Formula; Symmetry; Theory; Energy of the lowest competing structure found in a search relative to this crystal [meV atom⁻¹]
rhombohedral B₂O₅Ti; R3m; a search for other structures (r2SCAN+U, from learned potentials' guesses); -92
NaCl-type CPa; -; a search for other structures (r2SCAN, from learned potentials' guesses); 25
Be2TeO5; C2/c; a search for other structures (r2SCAN, from learned potentials' guesses); -76
Li2HfMoO6; R3; a search for other structures (r2SCAN+U, from learned potentials' guesses); -42